crystal	case	method	remark	saddle-point energy relative to the isolated reactants [eV]	activation barrier from the adsorbed state [eV]
OH-terminated amorphous SiO<sub>2</sub> (4.1 OH nm⁻²)	reaction O-[C4H12NSi]* + Hf(MeCp)2Me(OMe) → O-Hf(MeCp)2(OMe)* + [C4H12NSi]Me (Hf(MeCp)2Me(OMe) = methoxo(methyl)bis(methylcyclopentadienyl)hafnium) at a full inhibitor layer of bis(dimethylamino)dimethylsilane (bound by SiMe2(NMe2)2 + H* → SiC4H12N* + C2H7N; 2.1 per nm²), less one molecule per cell,, lateral cell area: 1.45 nm²	ωB97M-V//r2SCAN+rVV10	not checked against measurements; a higher saddle may lie on the way; from a constrained structure, not a true saddle; one patch of a glass that a learned potential made; the reference layer relaxed to a lower form; the slab has a lower form	1.87	2.92